According to r²SCAN, interstitial Co in monoclinic HfO2 (space group P21/c) (net spin 1 μB at charge 0 and 0 μB at charge -1) has a mass-weighted lattice relaxation ΔQ between the 0 and -1 charge states of 2.71 amu^½ Å and a maximum displacement of any atom between the q = 0 and q = -1 geometries of 0.15 Å. At the r²SCAN level, As on a lattice site complexed with interstitial C (As_Si–C_i) in c-silicon (net magnetization 1 μB (q = 0), 0 μB (q = -1)) (remark: it has rearranged away from the named sites) shows a mass-weighted lattice relaxation ΔQ between the 0 and -1 charge states of 0.82 amu^½ Å and a maximum displacement of any atom between the q = 0 and q = -1 geometries of 0.05 Å. At the DD-r2SCAN level, interstitial Au (Au_i) in α-quartz silica (net magnetization 0 μB (q = +1), 1 μB (q = 0)) (remark: one charge is never the lowest (negative U)) shows a mass-weighted lattice relaxation ΔQ between the +1 and 0 charge states of 7.59 amu^½ Å and a maximum displacement of any atom between the q = +1 and q = 0 geometries of 0.44 Å. At the r²SCAN level, interstitial Rh (Rh_i) in hexagonal gallium nitride (net magnetization 2 μB (q = +1), 1 μB (q = 0)) shows a mass-weighted lattice relaxation ΔQ between the +1 and 0 charge states of 11.41 amu^½ Å and a maximum displacement of any atom between the q = +1 and q = 0 geometries of 0.94 Å. At the r²SCAN level, As on Si's site in beta-Si3N4 (space group P63/m) (net spin 1 μB at charge 0 and 0 μB at charge -1, in a metastable form at charge -1) (remark: one charge is never the lowest (negative U)) shows a mass-weighted lattice relaxation ΔQ between the 0 and -1 charge states of 3.31 amu^½ Å and a maximum displacement of any atom between the q = 0 and q = -1 geometries of 0.61 Å.